When Al substituting for Zn neighboring an O interstitial in InGaZnO₄ in P2/m (ordered-cation model, ground-state structure for each q) is calculated with HSE06 (remark: not checked against measurements), the change in defect formation energy at -1.5% volumetric strain under hydrostatic deformation, charge state +1, Fermi level at the VBM is 158 meV, the change in defect formation energy at +1.5% volumetric strain under hydrostatic deformation, charge state +1, Fermi level at the VBM is -154 meV, the change in defect formation energy at -2% biaxial strain in the (001) plane for charge state +1, with the Fermi level at the VBM is -49 meV, the change in defect formation energy at +2% biaxial strain in the (001) plane for charge state +1, with the Fermi level at the VBM is 60 meV, the ΔEf (q = +1, EF = E_VBM) at -1% strain under uniaxial stress along [100] is -28 meV and the ΔEf (q = +1, EF = E_VBM) at +1% strain under uniaxial stress along [100] is 29 meV.

We ran HSE06 on N substituting for O neighboring an In monovacancy in bixbyite In₂O₃ (most stable configuration of each charge state) (remark: not checked against measurements) and found that its change in defect formation energy at -1.5% volumetric strain under hydrostatic deformation, charge state +2, Fermi level at the VBM is 61 meV, its change in defect formation energy at +1.5% volumetric strain under hydrostatic deformation, charge state +2, Fermi level at the VBM is -80 meV, its strain-induced change in formation energy of the defect in charge state +2 with the Fermi level at the valence band maximum, most favourable orientation, (001) biaxial strain of -2% is 74 meV, its strain-induced change in formation energy of the defect in charge state +2 with the Fermi level at the valence band maximum, most favourable orientation, (001) biaxial strain of +2% is -130 meV, its change in defect formation energy at -1% strain under uniaxial stress along [110] for charge state +2, most favorable orientation, Fermi level at the VBM is 2 meV and its change in defect formation energy at +1% strain under uniaxial stress along [110] for charge state +2, most favorable orientation, Fermi level at the VBM is -39 meV.